DFT results

ordered Cd0.8Mg0.2Se in I-4m2, No. 119 by PBEsol (remark: without LO-TO splitting) -> highest zone-center phonon 295 cm⁻¹
Ti3Si5C8 in P-4, No. 81 by PET-OMAD-S (machine-learned potential) (remark: without LO-TO splitting) -> highest zone-center phonon 802 cm⁻¹
Mg2CdCu3O6 in P3m1, No. 156 by PET-OMat-S (machine-learned potential) (remark: without LO-TO splitting) -> highest zone-center phonon 497 cm⁻¹
LaB6 in Pm-3m, No. 221 by PBE (remark: without LO-TO splitting) -> highest zone-center phonon 1257 cm⁻¹; vs experiment: highest zone-centre phonon 1258 cm⁻¹ (single crystal, A1g mode, highest of the Raman-active modes, Raman scattering)